Calculated properties

compound	symmetry	case	theory	remark	result
V_O near the interfaces of a ZrO2/SiO2 bilayer on Si(001)	-	1.8 Å inside the amorphous ZrO2 layer from interface 3 (second SiO2/ZrO2 boundary), 3 Zr neighbours bonded	HISS	one site in one model; shallow levels aren't counted; a lower structure may be missing	energetically favored charge state with EF at the VBM of silicon 2 e; most stable charge state for a Fermi level at the Si conduction-band edge 1 e
H interstitial near the interfaces of HfO2 on SiO2 on Si(110)	-	depth 6.5 Å in Si at interface 1 (top (110) Si face against SiO2), bonded to 2 Si in charge state +1 and to 1 Si in charge state -1	DFT-HSE06	one site in one model	M_tot (spin) for charge state 0 1 μ_B; nearest-neighbour distance of the H atom (H–Si), q = 0 1.611 Å; IAO partial charge on H (charge state 0) -0.11 e; Hirshfeld spin on the main spin-bearing atom, Si, q = 0 0.20 μ_B
monoclinic HfO2	P21/c	interstitial Fe, net spin 3 μB at charge +1 and 2 μB at charge 0	DD-r2SCAN	one vibration describes it poorly; the host also self-traps holes; such values missed their lab check	emission bandwidth at 0 K for hole capture by a center of charge 0 0.40 eV
Ga2O3	C2/m	cleavage on the (010) plane, β-gallia-type structure, axes b < c < a, β = 104°, cut between atomic planes 1.52 Å apart, with Ga and O outermost on both sides	DFT-r2SCAN	-	cohesive stress at a rigid separation of 1.4 Å 15.7 GPa; cohesive stress at a rigid separation of 1.9 Å 7.40 GPa; cohesive stress at a rigid separation of 2.6 Å 2.74 GPa; cohesive stress at a rigid separation of 3.6 Å 1.32 GPa
rutile GeO2	P4_2/mnm, No. 136	Al–N complex (Al_{Ge}–N_{O}), charge +4, C1 symmetry, local vibrational mode: the highest of 4 found about its light atoms	DFT-r2SCAN	its lab check passed, but had no case like this; the defect has a further local mode, which wasn't calculated; further local modes may be missing	ν_harm(¹⁵N) − ν_harm(¹⁴N) for isotopic substitution of the defect N -21.5 cm^-1; harmonic wavenumber shift Δν for ¹⁸O-for-¹⁶O substitution at one oxygen atom 1.26 Å from the defect's nitrogen -21.3 cm^-1
V_N defect in the interface region of SiO2 on GaN(1-100)	-	0.5 Å into the GaN from interface 1, at a site bonded to 3 Ga + 1 Si, Fermi level at the VBM of GaN, against N2 molecules	DFT-HSE06	one site in one model; includes a wider rearrangement of the stack; not checked against measurements	ΔHf (q = +2) -0.42 eV; ΔHf (q = +1) 0.92 eV
c-Si	-	Bi–Si complex (Bi_{Si}–Si_{i}), total magnetization (μB): 0 for q = +1, 1 for q = 0, metastable minimum for q = +1	DD-r2SCAN	it has rearranged away from the named sites	mass-weighted structural difference ΔQ = (Σ mi ΔR_i²)^½ between charge states +1 and 0 1.50 amu^½ Å; largest single-atom relaxation between charge states +1 and 0 0.09 Å
Q³ α-cristobalite SiO2(101) surface (4.9 SiOH nm⁻²)	-	band of the O-H stretch of hydrogen-bonded OH bonded to Si (one mode per cell) at the reacting site after the step O-Ru(C5H5)* + H2O + H2O → O-Ru(OH)* + CpH + H2O (earlier: RuCp2 binds at O-H and loses Cp as CpH), 1.6 nm² surface cell	r2SCAN+rVV10	not checked against measurements; the product may have lower forms	infrared intensity I⊥ (per cell, field perpendicular to the surface plane) 130 km/mol
splitting of the Si–Si bond of the SiGe model cluster Si(OH)3-Si(GeH3)3 in water with OH⁻ as the etching species	-	plus 3 explicit H2O, etchant conc. 1 M, proceeding associatively	ωB97M-V/SMD//B3LYP-D4	this method missed its lab check	electronic energy of the product complex relative to the isolated reactants -179.0 kJ/mol
La replacing Al near the interface of an amorphous Al2O3 layer on amorphous InGa3Zn2O8	-	d = 0.4 Å from interface 1 into a-InGa3Zn2O8, local coordination 5 × O	DFT-r2SCAN	one site in one model; the glass itself may hold the carrier; includes a wider rearrangement of the stack; involves a charge at which the stack's own anions bond to each other; not converged with the cell's size	E(+2/0) − EV, with EV of amorphous InGa3Zn2O8 0.72 eV
clean GaN(10-10), with one Mg atom in the nearest like top site that isn't bonded to the site	-	reaction NH3(g) → NH2* + H* (dissociative adsorption; NH2 goes to the Ga atom and H to the N atom) at two bonded surface atoms (bare Ga and bare N), 1.32 nm² cell	RPBE//r2SCAN+rVV10	not checked against measurements	reaction energy relative to the separated reactants -1.84 eV
surface dissociation step CH3C(CH2)CH3* + * → CH3C(CH2)CH2* + H* on Hf/N-terminated HfN(100)	-	-	rev-vdW-DF2	this method missed its lab check	activation energy from the adsorbed reactant 0.83 eV; Ea,app (from the gas-phase reactant) -0.07 eV
a-Ga-Zn-O (cation ratio Ga:Zn = 1:2)	-	O atom (bonded to 1 Ga and 3 Zn at 1.92 to 2.07 Å), defect-free, melt-quenched sample 6	LAK on r2SCAN geometries	such values missed their lab check; a learned potential made the glass	C_Q(¹⁷O) -2.05 MHz
Al diffusion along the coincidence interface of Cu(111) with Mo(110)	-	coincidence lattice with 10:8 surface cells, θ = 5.3°, ε(Mo) = 0.3%, -1.7%	DFT-PBEsol	the same calculation in r2SCAN missed its lab check; an idealized interface	diffusion activation energy along [-101], including any defect formation 1.90 eV; diffusion activation energy along [1-21], including any defect formation 1.88 eV; minimum activation energy over directions, referenced to bulk diffusion -0.10 eV; segregation-corrected activation energy difference, Qgb + E_seg − Q_bulk (easiest direction) -0.28 eV
As2Se3 glass	-	one triplet O2 molecule	transition-state theory on r2SCAN+rVV10	not checked against measurements; a learned potential made the glass; the search can miss sites where the gas takes an electron or reacts; uncertain by an order of magnitude or more; a real film may be far more permeable; in some cells a lower path may be missing, or the top is approximate, as no saddle converged, or what the saddle joins is unconfirmed, or the barrier is only a lower bound for its path, or one of the path's saddles is unconfirmed, so the barrier may be too low	log10 of the permeability coefficient in mol/(m·s·Pa) at infinite dilution and 25 °C, median over 5 simulation cells -26.8; log10 of the permeability coefficient in mol/(m·s·Pa) at infinite dilution and 200 °C, median over 5 simulation cells -22.3; log10 of the permeability coefficient in mol/(m·s·Pa) at infinite dilution and 400 °C, median over 5 simulation cells -20.0
aqueous-phase scission of the germanium–oxygen bond in GeH(SiH3)2-OH (a molecular model for SiGe) by HF	-	plus 3 explicit H2O, etchant conc. 1 M, proceeding associatively	ωB97M-V/C-PCM//B3LYP-D4	this method missed its lab check	ΔG(separated reactants → reactant complex) at 25 °C 18.0 kJ/mol; first transition-state Gibbs energy referenced to infinitely separated reactants (germanium–fluorine bond formation and 4 hydrogen transfers, 25 °C) 68.1 kJ/mol; relative Gibbs energy of the intermediate adduct (25 °C, separated reactants taken as zero) -0.5 kJ/mol; G(product complex) − G(separated reactants) at 25 °C 3.4 kJ/mol
slab model of the orthorhombic Pbcn Hf0.5Zr0.5O2 (100) surface (free-standing, 6 cation layers)	-	4.9 × 5.7 × 5.2 Å cell setting, Hf/Zr ordered in alternate layers, substitutional NH on 1 O site(s) per 30 Å² of each surface	r2SCAN on r2SCAN+rVV10 geometries	not checked against measurements; it may have no barrier to the lower form; sensitive to the arrangement of H; only metastable	abs(E_vac(top face) − E_vac(bottom face)) 0.00 eV
Na2Si2O5 glass	-	one Ar atom, at one cell's bottleneck, in a ring of 2 Na, 4 Si and 6 O atoms, centred 2.13 Å from the nearest atom of the undisturbed glass, closest contact Ar to Na 2.53 Å	rev-vdW-DF2 on r2SCAN+rVV10 geometries	not checked against measurements; a learned potential made the glass; bonds of the glass change	permeation barrier (highest point on the lowest-barrier path through the glass, relative to the free gas) 1.85 eV; diffusion energy barrier ΔE_diff (top of the easiest pathway through the glass, with the lowest-energy site as zero) 1.34 eV
ZnF2(110) with one added ZnF2 unit	-	ligand transfer F* + SiCl4 → Cl* + SiFCl3, which hands Cl to the added Zn atom (originally bonded to 5 F), 1.65 nm² cell	rev-vdW-DF2//r2SCAN+rVV10	not checked against measurements; the product has a lower form	ΔEr from isolated reactants to desorbed products -0.70 eV; desorption energy (E_des) of the gas-phase product 0.59 eV
GeS2 glass	-	one triplet O2 molecule, site of lowest insertion energy in one supercell, nearest atom of the unperturbed glass 3.28 Å from its center, tightest contact O–Ge 3.02 Å	r2SCAN on r2SCAN+rVV10 geometries	not checked against measurements; a learned potential made the glass; the search can miss sites where the gas takes an electron or reacts	solution energy (relative to the free gas, negative if bound) -0.05 eV
TiO2 glass	-	one triplet O2 molecule, at one cell's bottleneck, in a ring of 4 Ti and 4 O atoms, centred 1.95 Å from the nearest atom of the undisturbed glass, closest contact O to Ti 2.26 Å	r2SCAN+rVV10	a learned potential made the glass; bonds of the glass change; the search can miss sites where the gas takes an electron or reacts; the gas is partly an ion, which semilocal DFT favours; a lower path may be missing	hopping distance for the barrier crossing 4.6 Å; max. net displacement of a matrix atom in the diffusion jump 0.6 Å; migration energy Em for that individual jump from its shallower side, computed with coarser settings 0.78 eV; diffusion barrier of that individual hop from its more stable site, with coarser settings 2.27 eV
SiC	F-43m, No. 216	substitutional Mg on the Si site at the C-core 90° Shockley partial, Burgers vector 1/6⟨112⟩, line along ⟨110⟩, glide plane (111), core structure: glide set, with the double-period reconstruction, one defect per 12.3 Å of line	HSE06 on r2SCAN geometries	the same calculation in r2SCAN missed its lab check in Si	defect–dislocation interaction energy at EF = Eg/2 above the VBM, attraction counted as positive, charge 0 at the core and -1 in bulk 1.74 eV; dislocation binding energy of the defect with charge 0, positive if attractive 2.05 eV; dislocation binding energy of the defect with charge -1, positive if attractive 1.59 eV; dislocation binding energy of the defect with charge -2, positive if attractive 1.10 eV
amorphous multicomponent oxide with In, Ga and Zn cations in a mole ratio of 1:2:1	-	O atom (bonded to 2 In and 2 Zn; 2.84 Å from the defect) at interstitial H (charge +1; as a hydroxyl; nearest metals Zn at 2.3 Å, In at 2.4 Å, Ga at 2.6 Å, In at 2.6 Å and Ga at 2.8 Å)	HSE06 on r2SCAN geometries	such values missed their lab check; a learned potential made the glass	C_Q(¹⁷O) -2.15 MHz
Al0.25Ga0.75N/GaN(0001) with the Al0.25Ga0.75N coherently strained to the substrate	-	Al atom (bonded to 3 N at 1.81 Å; 2.4 Å from the defect's centre; 3.4 Å into the Al0.25Ga0.75N from the interface at the N face (000-1) of GaN) at an N vacancy (charge +3; 4.1 Å into the Al0.25Ga0.75N from the interface at the N face (000-1) of GaN) in a stack	r2SCAN ΔSCF on HSE06 geometries	atoms' shifts narrowly missed their lab check; one small model of the interface; the alloy is an ordered stand-in; a final state kept from drawing electrons into an empty level; the frozen core made Al's shifts 12% off in test molecules	Al 2p BE shift (reference: mean line position inside defect-free Al0.25Ga0.75N) 1.65 eV